Calculated properties

When W-site Ba in 2H-WSe2 in P6_3/mmc is calculated with r²SCAN+rVV10, the closest barium–selenium distance, charge state +1 is 2.78 Å and the Δr(Ba) from the lattice site, q = +1 is 0.62 Å.